Simulation summary

optB88-vdW//r2SCAN+rVV10 gives the reaction C3H8ClSi* + H2 → SiMe3Cl + H* at a full inhibitor layer of chlorotrimethylsilane (bound by SiMe3Cl → SiC3H8Cl* + ½ H2; 1.9 per nm²) on clean Ru(0001) surface (simulation cell cross-section 1.57 nm²) (remark: r2SCAN+rVV10 missed its lab check on layers' densities and losses; some of the layer's molecules broke further as it was packed; the reference surface relaxed to a lower form; the surface rearranged as it relaxed) an energy of the separated products relative to the separated reactants of -0.12 eV and an E(separated products) − E(separated reactants), with the surface annealed of -0.37 eV.